First-principles data

Calculations on the Mo-Ni-Pt compound Mo2Ni3Pt3 (space group R-3m) (1:1 superlattice) with DFT-PBEsol yield a transverse elastic wave velocity in the polycrystal of 2.620 km s⁻¹ and an elastic Debye temperature θD of 367.4 K. Calculations on ordered Al0.5Ga0.5N (space group P3m1) (3:3 superlattice) with DFT-PBEsol yield a transverse elastic wave velocity in the polycrystal of 4.889 km s⁻¹ and an elastic Debye temperature θD of 729.1 K. Calculations on PbSrH2O2ClBr (space group P3m1) (1:1 superlattice) with DFT-PBEsol yield a transverse elastic wave velocity in the polycrystal of 1.681 km s⁻¹ and an elastic Debye temperature θD of 211.2 K. Calculations on the Zr-V-Pt-Ga compound ZrVPt4Ga2 (space group P-6m2) (1:1 superlattice) with DFT-r2SCAN yield a transverse elastic wave velocity in the polycrystal of 1.887 km s⁻¹ and an elastic Debye temperature θD of 250.3 K. With DFT-PBEsol, we obtain for TaCoNiAl (space group F-43m) (1 + 1 superlattice) a transverse elastic wave velocity in the polycrystal of 2.206 km s⁻¹ and an elastic Debye temperature θD of 317.3 K. With DFT-PBEsol, we obtain for magnesium zinc carbide (MgZnC) (space group F-43m) (1:1 superlattice) a transverse elastic wave velocity in the polycrystal of 4.134 km s⁻¹ and an elastic Debye temperature θD of 595.4 K. With DFT-PBEsol, we obtain for Ni2Ti2SiGe (space group P21/m) (2:2 superlattice) a transverse elastic wave velocity in the polycrystal of 3.934 km s⁻¹ and an elastic Debye temperature θD of 551.8 K. Calculations on CaSrRb2AsP (space group Pmm2) (1:1 superlattice) with DFT-PBEsol yield a transverse elastic wave velocity in the polycrystal of 1.738 km s⁻¹ and an elastic Debye temperature θD of 176.7 K. Calculations on ordered Mo1.5W1.5Si (space group R32) (1:1 superlattice) with DFT-PBEsol yield a transverse elastic wave velocity in the polycrystal of 3.357 km s⁻¹ and an elastic Debye temperature θD of 456.4 K. Calculations on the Ti-Ga-Ru-Ir compound TiGaRuIr (space group F-43m) (1:1 superlattice) with DFT-PBEsol yield a transverse elastic wave velocity in the polycrystal of 3.205 km s⁻¹ and an elastic Debye temperature θD of 443.3 K. With DFT-PBEsol, we obtain for Ga4Se4TeS (space group Pmm2) (2 + 2 superlattice) a transverse elastic wave velocity in the polycrystal of 1.838 km s⁻¹ and an elastic Debye temperature θD of 200.5 K. With DFT-PBEsol, we obtain for yttrium lutetium bismuth oxide (YLuBi2O8) (space group C2) (1:1 superlattice) a transverse elastic wave velocity in the polycrystal of 2.585 km s⁻¹ and an elastic Debye temperature θD of 367.9 K. Calculations on Ga2In2P2AsSb (space group C2) (1:1 superlattice) with SevenNet-0 (machine-learned potential) yield a transverse elastic wave velocity in the polycrystal of 2.042 km s⁻¹ and an elastic Debye temperature θD of 228.8 K. Calculations on ordered Mo0.5W0.5O3 (space group P3) (1:1 superlattice) with DFT (LDA) yield a transverse elastic wave velocity in the polycrystal of 3.284 km s⁻¹ and an elastic Debye temperature θD of 480.1 K. Calculations on WMoSiGe3 (space group Amm2) (1:1 superlattice) with DFT-HSE06 yield a transverse elastic wave velocity in the polycrystal of 4.189 km s⁻¹ and an elastic Debye temperature θD of 562.7 K. With DFT (LDA), we obtain for the Ti-Fe-Ir compound Ti4Fe3Ir (space group P4/mmm) a transverse elastic wave velocity in the polycrystal of 2.972 km s⁻¹ and an elastic Debye temperature θD of 427.3 K. With optPBE-vdW, we obtain for W6SnPb (space group Pm-3) (1 + 1 superlattice) a transverse elastic wave velocity in the polycrystal of 2.280 km s⁻¹ and an elastic Debye temperature θD of 293.5 K. Calculations on MgAsP (space group I212121) (1 + 1 superlattice) with SG4 yield a transverse elastic wave velocity in the polycrystal of 2.248 km s⁻¹ and an elastic Debye temperature θD of 267.7 K. Calculations on ordered Cr2Al0.5Ga0.5 (space group P4/mmm) (1:1 superlattice) with DFT-PBEsol (remark: doubtful) yield a transverse elastic wave velocity in the polycrystal of 4.054 km s⁻¹ and an elastic Debye temperature θD of 581.3 K. With optB88-vdW, we obtain for CaSrGe2N2 (space group P4mm) (1:1 superlattice) a transverse elastic wave velocity in the polycrystal of 2.897 km s⁻¹ and an elastic Debye temperature θD of 365.9 K. With DFT-PBEsol, we obtain for CaAuZn (space group Pnma) a transverse elastic wave velocity in the polycrystal of 1.588 km s⁻¹ and an elastic Debye temperature θD of 194.4 K. With PET-OMAD-S (machine-learned potential), we obtain for Al2SbAs (space group Cmmm) (1 + 1 superlattice) a transverse elastic wave velocity in the polycrystal of 2.270 km s⁻¹ and an elastic Debye temperature θD of 252.3 K. Calculations on the Mn-Cu-Co-Sn compound MnCuCo4Sn2 (space group P4/mmm) (1:1 superlattice) with DFT-r2SCAN (remark: doubtful: it relaxed to a cell whose proportions differ from the given one's by over 8%) yield a transverse elastic wave velocity in the polycrystal of 2.857 km s⁻¹ and an elastic Debye temperature θD of 399.9 K. With WC, we obtain for ZnMgSr2P2F2 (space group P-4m2) (1:1 superlattice) a transverse elastic wave velocity in the polycrystal of 2.987 km s⁻¹ and an elastic Debye temperature θD of 373.1 K.